Task: estimate the PBEsol result for SiGe5N8 (space group I-4).
Answer: effective mass of electrons 0.26 m_e

Q: What does r2SCAN give for orthorhombic In1 N3 Sc1 Y1 (space group Imm2, No. 44)?
A: The effective mass of electrons is 0.42 m_e.

Task: estimate the revPBE result for In3P2As (space group Imm2).
Answer: effective mass of electrons 0.04 m_e

Q: What does r²SCAN+D3(BJ) give for an ultrathin sheet of monoclinic S1 Se2 Te1 W2 (space group Cm, No. 8) (1L)?
A: The effective mass of electrons is 0.43 m_e.